First-principles data

Task: estimate the ωB97M-V//ωB97X-D3(BJ) result for the H-loss channel forming Ru(CO)⁻ in DEA to gaseous RuH(CO) (remark: not checked against measurements).
Answer: thermochemical threshold energy at 0 K 1.88 eV

Q: What does TASK on r2SCAN+rVV10 geometries give for a shorted capacitor of wurtzite Al0.67Sc0.33N (0001) between RuO2-ended SrRuO3(001) electrodes (8 cation planes thick, ordered alloy with zigzag chains of the rarer cation, cubic perovskite SrRuO3 strained to fit the film, single domain) (remark: the same calculation in r2SCAN+rVV10 missed its lab check; the electrode is strained by up to 6.2%; an electrode reconstructed; an interface reacted; a band edge is near the Fermi level in r2SCAN+rVV10, so carriers may spill into the film; includes any change in the interface's bonding)?
A: The change in the electron barrier on polarization switching (pointing away from the electrode minus toward it) is 1.49 eV.

Q: What does r2SCAN ΔSCF on HSE06 geometries give for an O atom (bonded to 1 Ga at 1.90 Å, 1 In at 2.13 Å and 1 Hf at 2.17 Å; 3.6 Å from the defect's centre; 1.9 Å into the amorphous In3GaZn2O8 from the interface) at N on O's site with added H (charge +2; 1.6 Å into the amorphous In3GaZn2O8 from the interface) in a stack of amorphous HfO2 film on amorphous In3GaZn2O8 (remark: atoms' shifts narrowly missed their lab check; one small model of the interface; includes a wider rearrangement of the stack; a lower structure may be missing)?
A: The core-level O 1s binding-energy shift (relative to the mean line inside the amorphous In3GaZn2O8 without the defect) is -0.16 eV.

Q: What does BEEF-vdW on rescaled rev-vdW-DF2 geometries give for interstitial phosphorus just below the tungsten (110) surface (1.8 P atoms/nm², most stable site 2.15 to 4.3 Å deep) (remark: the same calculation in rev-vdW-DF2 missed its lab check on pure metals)?
A: The absorption energy (P taken from gaseous PH3 minus 3/2 H2, negative if exothermic) is 5.80 eV and the energy relative to P on the surface is 8.36 eV.

Task: estimate the r2SCAN result for an O atom (bonded to 3 In and 1 Ga; 3.32 Å from the defect) at an O vacancy holding one H (charge -1; as H on metal; the missing O was bonded to 2 In and 2 Ga; nearest metals Ga at 1.8 Å, Ga at 2.2 Å, In at 2.3 Å, In at 2.3 Å and Ga at 3.4 Å) in amorphous In-Ga-Zn oxide (In:Ga:Zn = 4:1:1) (remark: such values missed their lab check; a learned potential made the glass; the structure isn't a minimum in HSE06; it may ionize in a larger cell; metals trap two of the electrons, and in HSE06 such forms are almost never as stable as charge +1).
Answer: quadrupole coupling C_Q of ¹⁷O -2.13 MHz and field-gradient asymmetry η 0.72

Task: estimate the PBEsol ΔSCF on HSE06 geometries result for a Si atom (bonded to 3 O at 1.70 to 1.75 Å and 1 Hf at 2.90 Å; 1.4 Å from the defect's centre; 0.6 Å into the amorphous SiO2 from the interface) at an O vacancy (charge -1; spin moment 1 μB; 0.2 Å into the monoclinic HfO2 from the interface) in a stack of monoclinic HfO2(001) film on an amorphous SiO2 substrate (remark: atoms' shifts narrowly missed their lab check; one small model of the interface; the frozen core made Si's shifts 12% too large in test molecules).
Answer: initial-state part of the Si 2p shift (relative to the mean line inside the amorphous SiO2 without the defect) -1.14 eV and final-state (screening) part of the Si 2p shift (relative to the mean line inside the amorphous SiO2 without the defect) -1.24 eV

Q: What does PBEsol ΔSCF on r2SCAN+rVV10 geometries give for a surface O atom (bonded to 3 Mo, and to Ru of the adsorbate; 0.1 Å above the adsorbate-free surface's top heavy atom; one of 2 alike) beside intact adsorbed (benzene)(1,3-cyclohexadiene)ruthenium on half-monolayer (2×1) phase of O in triply coordinated sites on Mo(110) (coverage 0.89 per nm²) (remark: its lab check passed, but had no case like this; partly dissociated, with a bond stretched by over 18%; at best metastable, as a reacted form is lower)?
A: The core-level O 1s binding energy (from the Fermi level, calibrated to one measured line) is 530.77 eV.

Q: What does ωB97M-V//ωB97X-D3(BJ) give for the gas-phase dissociative ionization e⁻ + SiMe(OH) → SiMe⁺ + OH + 2 e⁻ (remark: not checked against measurements)?
A: The thermochemical threshold energy at 0 K is 12.08 eV.

Task: estimate the LDA result for wurtzite GaN alloyed with Sc at 4.17% of the cation sites (stress-free, one quasi-random Ga46Sc2N48 cell, single domain) (remark: not checked against measurements).
Answer: piezoelectric constant e33 0.89 C/m², piezoelectric constant e31 -0.48 C/m², piezoelectric constant e15 -0.32 C/m² and piezoelectric constant e31,f of a clamped film -0.72 C/m²

Task: estimate the r2SCAN-D4//ωB97X-D3(BJ) result for the bimolecular gas-phase abstraction step H + MoO2Br2 → MoO2Br + HBr (remark: the same calculation in ωB97M-V missed its lab check on transition metals' reaction enthalpies).
Answer: reaction enthalpy at 298 K 5.9 kJ/mol

Task: estimate the RPBE ΔSCF on r2SCAN+rVV10 geometries result for a C atom (in C10H9Ru; bonded to 2 C and Ru, and to 3 Ru of the surface) of the adsorbed product of the step RuCp2 → C10H9Ru* + H* (RuCp2 dissociates at a C-H bond of a ring) on clean Ru(0001) (coverage 0.99 per nm²) (remark: not checked against measurements; the product may have lower forms).
Answer: core-level C 1s binding-energy shift (relative to C bonded to H, 2 C and Ru in gaseous RuCp2, after adding the adsorbate-free surface's work function) -0.49 eV

Q: What does r2SCAN+rVV10//rev-vdW-DF2 give for the reaction SiHN(CH3)2* → N(CH3)2* + SiH* on Si-terminated MnP-type RhSi(011) (axes b < a < c) (remark: the same calculation in rev-vdW-DF2 missed its lab check; the top lies below the separated reactants or products)?
A: The activation barrier from the adsorbed reactant is 0.58 eV.

Q: What does ωB97M-V//ωB97X-D3(BJ) give for gaseous TiH2 (name: titanium dihydride) (remark: not checked against measurements; a ground state's spin is unsure; not a one-electron transition, so may not be a spectrum's first strong band)?
A: The anion vertical detachment energy is 0.63 eV.

Q: What does r2SCAN+rVV10 give for Ti-substituted ZrO2 with the tetragonal P42/nmc structure and an Ti cation fraction of 6.25% (clamped to the polar phase's (001) plane at -1% biaxial strain, in its own lowest orientation, one quasi-random Zr30Ti2O64 cell) (remark: not checked against measurements)?
A: The theoretical band gap (counting any defect levels) is 3.87 eV.

Q: What does RPBE//rev-vdW-DF2 give for *CH2CHCH2 → *CH2CHCH + *H on the Al/Co-terminated CoAl(110) facet?
A: The activation barrier from the adsorbed reactant is 0.68 eV.

Task: estimate the ωB97M-V/SMD//B3LYP-D4 result for the aqueous cleavage of the In-O bond of In(OH)2(H2O)-OSn(OH)3 (a cluster model of an oxide of In, Ga, Zn or Sn, such as IGZO or ITO) by oxalic acid (3 further explicit waters, etchant at 1 mol/L, a path on which the metal first binds the new group) (remark: this method missed its lab check; the metal has fewer neighbors than in many solids, so may react far more easily than its film; the metal may hold too few waters; ωB97M-V's barriers on metals are below measured ones; forms with a further bridge, which can be much lower, were left out).
Answer: gas-phase electronic part of the Gibbs energy barrier at 25 °C -56.9 kJ/mol, continuum solvation part of the Gibbs energy barrier at 25 °C 122.1 kJ/mol, zero-point part of the Gibbs energy barrier at 25 °C -7.9 kJ/mol, thermal enthalpy part of the Gibbs energy barrier at 25 °C 0.1 kJ/mol and entropic (-TΔS) part of the Gibbs energy barrier at 25 °C -1.9 kJ/mol

Task: estimate the HSE06 on r2SCAN geometries result for an Al atom inserted into amorphous SiOCN containing 11% H (Fermi level at mid-gap) (remark: not checked against measurements; the glass is a bond-switching model).
Answer: most stable charge state 1 e

Task: estimate the rev-vdW-DF2 result for SiI2OCH3 adsorbed on Si-terminated NbSi2(10-12) (remark: some starts fell apart, so it may be short-lived).
Answer: O-Si bond length within the adsorbate 1.79 Å and longest Si-I bond length within the adsorbate 2.64 Å

Task: estimate the PBE0-D3(BJ)//ωB97X-D3(BJ) result for the gas-phase dissociation MgCpH → MgCp + H (remark: not checked against measurements).
Answer: bond dissociation energy at 0 K 2.85 eV

Task: estimate the CCSD(T)//ωB97X-D3(BJ) result for the HfI3 + I⁺ + 2e⁻ channel in the electron ionization of gas-phase HfI4 (remark: not checked against measurements; includes a large, rough spin-orbit shift).
Answer: thermochemical threshold energy at 0 K 13.91 eV

Q: What does ωB97M-V/SMD//B3LYP-D4 with no outer waters give for the aqueous equilibrium [MoO3F(H2O)]⁻ + HF ⇌ [MoO2F2(OH)]⁻ + H2O (remark: not checked against measurements, and ωB97M-V/SMD's mean absolute error on binding constants is 8.1 log units)?
A: The log10 of the equilibrium constant at 25 °C is 5.8 and the standard Gibbs energy of reaction at 25 °C is -32.9 kJ/mol.

Task: estimate the PBEsol ΔSCF on HSE06 geometries result for an O atom (bonded to 2 Si at 1.61 to 1.62 Å with an angle of 135°; 3.0 Å from the defect's centre; 3.1 Å into the amorphous SiO2 from the interface) at an O vacancy with added 2 F (charge 0; 0.4 Å into the amorphous SiO2 from the interface) in a stack of (001)Si/SiO2 structure (model no. 2) (remark: atoms' shifts narrowly missed their lab check; one small model of the interface).
Answer: core-level O 1s binding-energy shift (relative to the mean line inside the amorphous SiO2 without the defect) 0.16 eV, initial-state part of the O 1s shift (relative to the mean line inside the amorphous SiO2 without the defect) 0.16 eV and final-state (screening) part of the O 1s shift (relative to the mean line inside the amorphous SiO2 without the defect) 0.00 eV

Task: estimate the DD-r2SCAN + one-dimensional multiphonon theory with HSE06 coupling result for a substitutional Cd impurity at the Al site (Cd(Al)) in wurtzite AlN (net spin 2 μB at charge +1 and 1 μB at charge 0) (remark: from an extrapolated curve; other routes probably dominate; such values missed their lab check badly, and real capture can be far faster).
Answer: direct multiphonon capture cross-section at 300 K (hole capture at charge 0) 7.7e-18 cm²

Task: estimate the PBE0-D3(BJ)//ωB97X-D3(BJ) result for the gas-phase dissociative ionization e⁻ + TeHF → TeF + H⁺ + 2 e⁻ (remark: not checked against measurements).
Answer: thermochemical threshold energy at 0 K 16.20 eV